compound & symmetry & system & theory & remark & density of states at the Fermi level [states/(eV atom)] \\
\hline
Cu & Fm$\bar{3}$m & randomly distributed Rh_Cu substitutional defects, concentration of 12.0 per 100 host sites & PBEsol & - & 0.42 \\
Mo & Im$\bar{3}$m & randomly distributed Ni_Mo substitutional defects, concentration of 12.0 per 100 host sites & r2SCAN on PBEsol geometries & - & 0.74 \\
RuAl & Pm$\bar{3}$m & randomly distributed Hf_Al substitutional defects, defect-to-lattice-site ratio 2.8:100, corresponding to 6% of the aluminum positions & r2SCAN on PBEsol geometries & - & 0.76 \\
Al$_2$Sc & Fd$\bar{3}$m & unsupported nanowire of diameter 0.46 nm with its axis along [110], made, modeled as a periodic Al$_3$Sc$_2$ cell of 5 atoms & RPBE on rescaled r2SCAN geometries & - & 1.18 \\
Al3Zr & I4/mmm & free-standing 2.8 nm thick (001) film, D023 structure, 19 atomic layers, both faces Al-terminated and cut 2.14 Å above the next Al/Zr layer & PBEsol on rescaled r2SCAN geometries & - & 0.394 \\
Rh & Fm-3m & randomly placed Nb atoms on Rh sites, 2.9 per 100 lattice sites & PBEsol & - & 1.2 \\
CoSi2 & Fm-3m & randomly placed S atoms on Si sites, 2.9 per 100 lattice sites, or 4% of the Si sites & PBEsol & - & 0.31 \\
TiAl & P4/mmm & unsupported nanowire of diameter 0.56 nm with its axis along [100], made, indices of the four-atom cell, 6 atoms per repeat, Al$_3$Ti$_3$ & RPBE on rescaled r2SCAN geometries & functionals differ widely on its moments & 0.830 \\